Calculated properties

Crystal, Symmetry, System, Method, Result
IrAl₃, P6₃/mmc, "Hf atom occupying an Ir lattice site (HfIr), 25% Hf-doped", r²SCAN, lattice constant a 4.265 Å; lattice constant c 8.220 Å; mean distance from the doped site to its 11 nearest neighbours 2.914 Å; change in volume per atom 5.876 %
MgRh₂NiC, P4/mmm, "Co atom occupying a Rh lattice site (CoRh), substituted fraction x = 1/12", r²SCAN, lattice constant a 4.021 Å; lattice constant c 3.767 Å; mean distance from the doped site to its 2 nearest neighbours 1.902 Å; change in volume per atom -1.089 %
Ti₃Ni₃GeSi₂, -, "thin (101̄0)-oriented layer, slab thickness of about 10 Å, surface indexed in the ordered cell", PBEsol, lattice constant a 3.683 Å; lattice constant b 6.069 Å; mean distance to the nearest neighbour 2.399 Å; height between the outermost atoms 9.390 Å
ordered NbWS₂.₅Se₁.₅, Pm, "P atom occupying a Se lattice site (PSe) (site 1 of 3), substituted fraction x = 1/6", r2SCAN+D3(BJ), lattice constant a 5.714 Å; lattice constant b 3.298 Å; lattice constant c 12.41 Å; mean distance from the doped site to its 3 nearest neighbours 2.437 Å; change in volume per atom -0.876 %